ThHfN2 (R-3m), (10-14) surface by the study of adsorption in HSE06+D4 (starting from r2SCAN's structures) => ΔE_ads of H (HSE06-D4) -0.79 eV, ΔE_ads of S (HSE06-D4) -2.45 eV, HSE06+D4 adsorption energy difference (H minus S) 1.66 eV